LDA gives moly disulfide (space group #194) a modulus of elasticity in shear of 45 GPa and a Young's modulus E of 108 GPa. Measurements on it find a Young's modulus of 330 GPa (suspended thin sheets, average).
HSE gives ordered PrDyBiO4Br0.5Cl0.5 (space group #99) a V/N of 18.0 Å³ per atom.
r²SCAN predicts that the (101) surface of TlSc3Te5 (space group C2/m) (remark: may be polar) has a surface formation energy of 0.38 J m-2.
r²SCAN predicts that Mg2Mn(CN2)3 (space group #164) has a bulk modulus B of 105 GPa.
r²SCAN gives PaNbO5 (space group #57) a modulus of elasticity in shear of 70 GPa and a Young's modulus E of 186 GPa.
r²SCAN gives silicon(IV) oxide (space group #206) a modulus of elasticity in shear of 50 GPa and a Young's modulus E of 113 GPa. Experimentally, SiO2 (amorphous) has a shear modulus of 30 GPa. Experimentally, SiO2 (amorphous, vitreous) has a Young's modulus of 73 GPa (298 K).
Boltzmann equation in the hybrid HSE06 predicts that CsCuO (space group #139) (temperature: 300) has an orientationally averaged κph at room temperature from the BTE with HSE06 force constants of 0.82 W/mK, a HSE06 Boltzmann-transport lattice thermal conductivity κl along the poorest-conducting direction at room temperature of 0.80 W/mK, an anisotropy factor κ_lat(max)/κ_lat(min) at room temperature from the BTE with the HSE06 hybrid functional of 1.08, a mean frequency-normalised phonon linewidth at room temperature from HSE06 Boltzmann transport of 4.57 % and a coherence fraction κC/κL at room temperature (HSE06, BTE) of 17.90 %.
the Boltzmann equation for a metal (on r2SCAN's electron-phonon coupling, with PBEsol's spin-orbit correction) gives Sc5As3Te2 (space group #166) (spin-orbit: if heavy) a phonon contribution to the electrical resistivity at room temperature at the r2SCAN level, with any spin-orbit coupling (SOC) correction included of 23.50 μΩ-cm, a phonon-limited resistivity along the most conductive direction at room temperature of 16.02 μΩ-cm, a ratio of the largest to the smallest principal resistivity of 22.01, an electronic mean free path ℓ at room temperature from r²SCAN, with any spin–orbit coupling correction included of 10.4 nm, a Drude momentum relaxation time of electrons at room temperature in r2SCAN, with any spin-orbit coupling correction included of 22.3 fs and a r2SCAN square-wire resistivity ρ (w = 8 nm, T = 300 K, any SOC correction included) of 28.7 μΩ-cm.
r²SCAN predicts that TiV3Mn6Fe8Si6 (space group #164) has a bulk modulus B of 221 GPa.
SCAN gives NaLaSn2(P2S6)2 (space group #1) a ΔHf of -0.78 eV per atom.
r²SCAN gives Y3Si5 (space group P-62m) a spectral bandwidth of optical hyperbolicity of 0.00 eV, a CIELAB chroma of 3, a CIE L* of 79, a CIE a* of 2, a CIE 1976 colour parameter b* of -2 and a smallest principal plasma frequency ħω_p of 3.10 eV.
Boltzmann equation in r2SCAN+U predicts that SrCu10O6 (space group P21/c) (temperature: 300) has a r2SCAN+U BTE lattice thermal conductivity κ_lat at room temperature, averaged over x, y and z of 1.04 W/mK, a lattice thermal conductivity along the least conductive direction at room temperature (BTE, r2SCAN+U) of 0.91 W/mK, a κ_lat anisotropy ratio (max/min) at room temperature from BTE calculations using r2SCAN with a Hubbard U correction of 1.38, a mean phonon Γ/ω (r2SCAN+U, 300 K) of 3.4 % and a fraction of the lattice thermal conductivity from wave-like tunneling at room temperature in r2SCAN with a Hubbard U correction of 42 %.
r2SCAN+rVV10 gives PbSnW2O8 (space group #4) a ΔHf of -2.04 eV per atom.
r²SCAN predicts that La5Rh3 (space group #82) has a bulk modulus B of 49 GPa.
TASK predicts that 2H-LiNbSe2 (space group #194) has a calculated difference between the minimum direct gap and the fundamental gap with the TASK functional of 0.57 eV.
r²SCAN gives LaRu3IrSb12 (space group R-3) a ΔHf of -0.47 eV per atom.
r²SCAN predicts that BaLu2ZnO5 (space group #62) has a V/N of 13.3 Å³ per atom.
GGA-PBEsol gives the (001) facet of Sc3TiN3 (space group #8) a surface formation energy of 1.99 J m-2.
r²SCAN predicts that Fe2CoRh (space group #123) has a ρ of 9.14 g/cm^3, an energy above the lowest-energy combination of other phases of 11 meV/atom, an energy of cohesion of 5.09 eV per atom and a density of states at the Fermi level of 0.65 per eV per atom.
r²SCAN predicts that the (103) facet of SrPt2As2 (space group #139) (remark: perhaps lowered by a distortion) has a surface formation energy of 0.42 J m-2.
r²SCAN predicts that AgInGa (space group #69) has a modulus of elasticity in shear of 13 GPa and a Young's modulus E of 37 GPa.
HSE predicts that TlBi(CO3)2 (space group P21) has a calculated direct band gap of 4.99 eV.
r2SCAN, quasi-harmonic to first order predicts that 2H-CuAlO2 (space group P63/mmc) has an αV/3 at room temperature (r2SCAN) of 6.5 ppm/°C, an average linear thermal expansion coefficient from 300 to 1000 K calculated with r2SCAN of 8.4 ppm/°C, an average Grüneisen parameter at room temperature (r2SCAN) of 1.16 and a constant-volume thermal pressure coefficient at room temperature from the r2SCAN functional of 3.41 MPa/K. Experiment gives CuAlO2 (delafossite, R-3m) a linear thermal expansion coefficient of 4.1 10⁻⁶/K (along c, 298 to 1273 K).
r²SCAN gives the (110) surface of AgPtRhO4 (space group Imma) a surface formation energy of 1.34 J m-2.
HSE06+D3 predicts that CdZnS2 (space group I-42d) has a total magnetic moment per atom of 0.00 Bohr magnetons per atom.
r2SCAN+rVV10 predicts that ordered SnAs1.5P0.5 (space group #44) (temperature: 300) has a κL,c(300 K) from DFT (r2SCAN) + phonon BTE of 2.40 W/mK.
r2SCAN+rVV10 predicts that LiTaO2 (space group R-3m) has a ρ of 9.78 g/cm^3, an energy above the lowest-energy combination of other phases of 259 meV/atom, an energy of cohesion of 6.29 eV per atom and a density of states at the Fermi level of 0.19 per eV per atom.
HSE predicts that kyanite-type Al2GeO5 has a V/N of 9.7 Å³ per atom.
r²SCAN gives Rb2Sn2O3 (space group P42/nnm) a ΔHf of -1.57 eV per atom.
r²SCAN predicts that Zr2OsPtSb2 (space group #122) has a calculated direct band gap of 1.65 eV.
r²SCAN predicts that CdZn2Se2Br2 (space group #115) has a ρ of 4.79 g/cm^3, an energy above the lowest-energy combination of other phases of 55 meV/atom and an energy of cohesion of 2.56 eV per atom.
r²SCAN predicts that IrBe5 (space group #216) has a modulus of elasticity in shear of 133 GPa and a Young's modulus E of 322 GPa.